crystal & space group & case & functional & remark & result \\
\hline
InPt₂Sr₂ & C2/c & (100) surface, 5.0 Å film & AM05 & - & electron work function 1.83 eV \\
CrNaSe₂ & P-3m1 & Co_Cr, 1 in 9 & SCAN+rVV10 & - & total spin magnetic moment of the cell 24 μ_B; maximum local spin moment 3.087 μ_B \\
Pd2AgCu5 & I4/mmm & neutral Ag vacancy, 32-atom cell & HSE06 & - & mean density of states in a window of roughly ±0.4 eV centred on EF 0.237 states/eV per atom \\
O₂Pb & Pnnm & (100) surface, 12.5 Å film & WC & doubtful: it includes the strain energy of another functional's geometry & surface energy 0.79 J/m² \\
CuLaMg & P-62m & neutral La_Cu (9-fold site), 27-atom cell & r2SCAN+SOC & - & mean density of states in a window of roughly ±0.4 eV centred on EF 0.801 states/eV per atom \\
ScBiO4 & P2/c & (001) surface, 10.6 Å film & MACE-MPA-0+D3(BJ) (machine-learned potential) & - & surface energy 1.27 J/m² \\
BaCrO₄ & Pnma & (100) surface, 13.5 Å film & HSE06 & - & electron affinity χ 2.54 eV \\
GeIrMg & P-62m & - & SevenNet-0 (machine-learned potential) & - & polycrystalline shear modulus in the Voigt-Reuss-Hill approximation 26.54 GPa; Hill Young's modulus EH 74.71 GPa; single-crystal elastic constant C11 197.1 GPa; single-crystal elastic constant C12 115.2 GPa; single-crystal elastic constant C13 113.8 GPa; single-crystal elastic constant C33 146.9 GPa \\
Sr2Ag2Ge & C2/c & (010) surface, 6.0 Å film & PBEsol & - & surface energy 0.76 J/m² \\
Cl₂PtTe & - & atomically thin sheet & r2SCAN & - & E_vac − E_VBM 7.11 eV \\
GaHg₅Mg₂Te₈ & P1 & close pair & LDA & - & maximum local spin moment 0.000 μ_B \\
β-Ge₂Mo & I4/mmm & (100) surface, 4.9 Å film & PBEsol & - & electron work function 4.74 eV \\
Ba₆Hf₃O₁₄Zr & Amm2 & - & PBEsol & - & mean atomic volume 15.5 Å³ per atom \\
Fe₂Ga₃PtU₃ & P-6 & - & LDA & - & mean density of states in a window of roughly ±0.4 eV centred on EF 1.682 states/eV per atom; spin polarization near the Fermi level 21.24 %; maximum local spin moment 0.659 μ_B \\
Pb₄S₄SeSn & Cm & (010) surface, 8.4 Å film & HSE03 & - & calculated smallest valence-to-conduction band gap at the same k-point 1.760 eV \\
CoGe₄Ir & P4/mmm & - & MACE-MPA-0 (machine-learned potential) & without LO-TO splitting & ω_max(Γ) 204 cm⁻¹ \\
Ba₃Ga₂Zn₄ & C2/m & Ge_Ga, 25% Ge & MN12-L & - & mean density of states in a window of roughly ±0.4 eV centred on EF 0.844 states/eV per atom \\
AgScSn & P6₃mc & Sb_Sn, 1 in 12 & HSE06 & - & mean density of states in a window of roughly ±0.4 eV centred on EF 0.248 states/eV per atom \\
Ni₉SbZn₂ & P4/mmm & - & r2SCAN & - & unit cell dimension a 3.612 Å; lattice parameter c 10.61 Å \\
Ag₃InMg₄ & P4/mmm & - & r2SCAN & - & mean density of states in a window of roughly ±0.4 eV centred on EF 0.261 states/eV per atom \\
Ba8AuAg3 & R-3m & neutral Au-on-Ag antisite, 24-atom cell & AM05 & - & mean density of states in a window of roughly ±0.4 eV centred on EF 0.679 states/eV per atom \\
Ca₆O₈Ru & I4/mmm & - & r2SCAN & - & maximum local spin moment 1.319 μ_B \\
Mo₅Se₉Te & Cm & - & MACE-MPA-0+D3(BJ) (machine-learned potential) & - & B0 54 GPa \\
Cl₆KMgSb & P312 & - & PBEsol & - & polycrystalline shear modulus in the Voigt-Reuss-Hill approximation 6.36 GPa; Hill Young's modulus EH 16.83 GPa; single-crystal elastic constant C11 33.93 GPa; single-crystal elastic constant C12 19.63 GPa; single-crystal elastic constant C13 10.73 GPa \\
EuHg & Pm-3m & - & HISS & - & mean density of states in a window of roughly ±0.2 eV centred on EF 0.484 states/eV per atom; spin polarization near the Fermi level 1.22 %; maximum local spin moment 7.001 μ_B \\
Ge₂Ni₃Pt & P4mm & Ga_Ge (next to 5 Ni and 4 Pt), 1 in 8 & HSE06 & - & mean density of states in a window of roughly ±0.4 eV centred on EF 0.141 states/eV per atom \\
InAl5N5As & P3m1 & neutral N vacancy (site 2 of 5), 36-atom cell, from the pure elements & SCAN & doubtful: it includes the strain energy of another functional's geometry & defect formation enthalpy ΔHf 6.40 eV \\
LuAlSi & Cmcm & - & MACE-MPA-0 (machine-learned potential) & - & formation enthalpy -0.60 eV per atom \\
SrPd2InSn & - & (100) film, about 9 Å thick (on the ordered crystal's own axes), with Ge for the outermost Sn & vdW-DF2 & - & electron work function 4.01 eV \\
Ca₂Si₂SrZn₂ & R-3m & (11-20) surface, 6.3 Å film & r2SCAN & - & surface energy 0.93 J/m² \\
AlBBaF₂O₃ & P6₃/m & neutral V_F, 48-atom cell, from the pure elements & SOGGA11 & doubtful: it includes the strain energy of another functional's geometry & defect formation enthalpy ΔHf 5.87 eV \\
AsB₈N₃P₄ & Pmm2 & neutral B_As, 64-atom cell, from the pure elements & PBEsol & - & defect formation enthalpy ΔHf -0.07 eV \\